First-principles data

| Compound | Space group | Functional | Result |
|---|---|---|---|
| RbTlGa2Cl8 | R-3 | r2SCAN+rVV10 | ab-plane effective electron mass 0.68 m_0; electron effective mass along [001] 2.4 m_0 |
| Mg2CdSnCl8 | P2/m | r2SCAN+rVV10 | effective electron mass at 14° to the [10−1] direction 0.74 m_0; effective electron mass at 11° to the [101] direction 1.1 m_0; effective mass of electrons along the crystallographic b axis 1.5 m_0 |
| C16H13N3O4 | P-1 | r2SCAN+rVV10 | electron effective mass in a direction tilted 2 degrees from the a axis 12 m_0; electron effective mass at 16° from the b axis 48 m_0 |
| C6H4N3NaO3S | P2_1/c | r2SCAN+rVV10 | out-of-plane (⊥ ab) electron effective mass m* 3.3 m_0; effective mass of electrons along the crystallographic b axis 6.3 m_0; effective mass of electrons along the crystallographic a axis 48 m_0 |